DFT results

- Pt/Ir/Pt(111) at −1% strain: PBE lowest exchange energy with the second layer 0.29 eV, overpotential of oxygen reduction 0.755 V, overpotential of hydrogen evolution 0.25 V, dissolution potential 1.36 V
- monoclinic Ga22 Li11 Pd4 Rh7 (space group C2/m): DFT-r2SCAN net magnetic moment 0.0 μB/atom
- tetragonal Al3 Ir4 Pt2 Zr1 (space group P4/mmm): DFT-r2SCAN volume 14 Å³/atom
- tetragonal Mn2Sb (space group P4/nmm), (001) surface: PET-MAD, on a structure that it relaxed and DFT didn't adsorption energy of C by a learned potential, which relaxed the structure 2.78 eV, adsorption energy of CO by a learned potential, which relaxed the structure -2.18 eV, adsorption energy of C less that of CO by a learned potential, which relaxed the structure 4.96 eV